r²SCAN run on AlInBeS4 (I-4) finished: electron density-of-states effective mass = 0.31 m_0, effective density of states in the conduction band at 300 K = 4.3e+18 cm^-3, energy offset of the second conduction band from the first = 0.76 eV, effective hole mass = 3.0 m_0, density of states effective mass of holes = 9.2 m_0, effective DOS Nv (T = 300 K) = 7e+20 cm^-3
r2SCAN+rVV10 run on Zn(H2PO4)2·2H2O (P21/c) finished: formation energy per atom = -1.61 eV atom⁻¹